Simulation summary

Compound & System & Theory & Remark & (+5/+4) charge transition level above the VBM of amorphous InGa₃Zn₂O₈ [eV] & (+4/-1) charge transition level above the VBM of amorphous InGa₃Zn₂O₈ [eV] \\
\hline
substitutional N on an O site near the amorphous HfO₂/amorphous InGa₃Zn₂O₈ interface & a-HfO₂ side, 1.9 Å from interface 1, local coordination 3 Hf + 1 Zn & TASK & one site in one model; includes a wider rearrangement of the stack; not converged with the cell's size; the same calculation in HSE06 missed its lab check & 1.27 & 1.88 \\